Computed values

Crystal	Case	Functional	Remark	Result
AlHMe2 adsorbed on Si(111), with one H on each top Si atom	not dissociated, surface concentration 0.87E14 cm-2	RPBE-D3//r2SCAN+rVV10	not checked against measurements; counts from the monomer, though the vapour can be largely dimers	energy of adsorption, negative when adsorption is favorable -0.38 eV
interstitial hydrogen in amorphous indium tin zinc oxide (In:Sn:Zn = 3:1:2)	model 6 (145 atoms/cell)	r2SCAN + transition-state theory	a learned potential made the glass; not checked against measurements	H/D diffusivity ratio, DH/DD, at 100 °C 3.4; H/D diffusivity ratio, DH/DD, at 200 °C 2.5; H/D diffusivity ratio, DH/DD, at 300 °C 2.1; H/D diffusivity ratio, DH/DD, at 400 °C 1.9
aqueous conversion of [In(C3H4N2)2(OH)(H2O)3]²⁺ (octahedral, singlet, ligand bound by 2 ring N, protonated at ring N ×2) to [In(C3H4N2)2(OH)(H2O)4]²⁺ (pentagonal bipyramidal, singlet, ligand bound by 2 ring N, protonated at ring N ×2)	balanced by liquid water; ligand, in any protonation state: pyrazole	PBE0-D3(BJ)/SMD//B3LYP-D4 with no outer waters	not checked against measurements	standard ΔG at 25 °C 24.1 kJ/mol
SiH₃N(CH₃)₂(ads) → SiH₂N(CH₃)₂(ads) + H(ads) on Mo₃Si(110) (Si termination, I precoverage 5.9 nm⁻²)	in-plane cell area 1.35 nm²	rev-vdW-DF2	this method missed its lab check on clean surfaces' barriers; the layer rearranges into a higher form than its reference, and a lower one may exist; getting through the layer probably has a higher barrier; it binds differently on the clean surface	ΔETS relative to the clean surface (gas-phase reference for both) 2.69 eV